Calculated properties

Calculations on AsCuGa2Se2 (I-4m2, no. 119) with r2SCAN meta-GGA yield a conduction-band effective mass parallel to the ab plane of 0.056 mₑ and an electron effective mass along c of 0.076 mₑ.

With r2SCAN meta-GGA, we obtain for Mg2NiPt (Cmmm, no. 65) an interband ε2 at 0.5 eV of 31, an interband ε2 at 0.75 eV of 36, an interband ε2 at 1 eV of 33, an interband ε2 at 1.25 eV of 26, an interband ε2 at 1.5 eV of 20 and an interband ε2 at 2 eV of 16.